Computed values

| Formula | Space group | Theory | Elastic Debye temperature [K] |
|---|---|---|---|
| CsGeS2Se | P1 | DFT-PBEsol | 130.2 |
| AuBa2Cu | R3m | optB88-vdW | 119.4 |